DFT results

Calculations on the reaction O-H* + SbCl3 → O-SbCl2* + HCl (first ligand exchange) on α-cristobalite SiO2(101) with 4.9 single silanols per nm² (1.63 nm² cell) with HSE06-D3(BJ)//r²SCAN+rVV10 (remark: r2SCAN+rVV10 missed its lab check on barriers) yield an E_a,fwd, largest local-minimum-to-saddle rise of 0.62 eV, an E_TS − E(separated reactants) of -0.17 eV, a reverse barrier from an intermediate of 0.13 eV and a max(E_j − E_i) over all states i and later states j of the reaction path, including the desorbed state of 0.90 eV.
With rev-vdW-DF2//r²SCAN+rVV10, we obtain for the etch step (*N)2(*NH)Si(OH) + H2O(g) + H2O(g) → (*N)2Si(OH)2···*NH2 + H2O(g) (H2O adding across the Si-N back bond (to *NH), with a second H2O as the proton's relay) on β-Si₃N₄(0001) with a mixed termination of 6.0 OH nm⁻² and 6.0 NH nm⁻² (cell area 1.50 nm²) (remark: r2SCAN+rVV10 missed its lab check on barriers; a higher saddle may lie on the way; the surface is metastable, as it has a lower form) a forward barrier from the adsorbed state of 2.80 eV, an energy of the transition state with respect to the infinitely separated reactants of 1.61 eV and a reverse barrier height measured from the adsorbed product state of 1.16 eV.
With HSE06-D3(BJ)//r²SCAN+rVV10, we obtain for the etch step (*Ge)2(*GeH)GeF + HF(g) + H2O(g) → (*Ge)2GeF2 + *GeH2 + H2O(g) (HF breaking the Ge-Ge dimer bond, with H2O as the proton's relay) on Ge(100)-(2×1), with one H on each dimer atom (1.28 nm² cell) (remark: r2SCAN+rVV10 missed its lab check on barriers) a forward barrier from the adsorbed state of 1.46 eV.